Calculated properties

When Ca2ZrTiO6 in Fm-3m is calculated with DFT-PBEsol, the electron effective mass is 0.56 electron masses.
We ran r2SCAN+D3(BJ) on the neutral Sb vacancy (site 2 of 3) in a sheet of Sb3GaSe4Te2 (20-atom cell, from the pure elements) (remark: doubtful: it includes the strain energy of another functional's geometry) and found that its formation energy is 1.21 eV.
When a neutral Hg vacancy in Mg3HgS3Se in Pm (32-atom cell, from the pure elements) is calculated with PET-OMat-S (machine-learned potential), the formation energy is 2.01 eV.
We ran PBE+D3(BJ) on GeSi2N4 in No. 6 and found that its calculated widest gap near the Fermi level is 3.712 eV and its calculated gap between filled and empty levels is 3.712 eV.
When neutral Be on the P site (site 3 of 3) in Be4AgLi3P4 in No. 107 (24-atom cell, from the pure elements) is calculated with DFT-PBE, the formation energy is 2.62 eV.
We ran HSE06@PBE on the (0001) facet of β-Ge3N4 in No. 176 (6.2 Å film) and found that its electron affinity is 4.65 eV.
We ran DFT-PBE on a La-on-Sr substitution in MgCu2-type Pt2Sr (1 in 8) and found that its density of states within about 0.4 eV of the Fermi level is 0.596 states/eV per atom.
We ran DFT-PBE on the (110) facet of rock-salt BaO (7.9 Å film) and found that its surface energy is 0.61 J/m².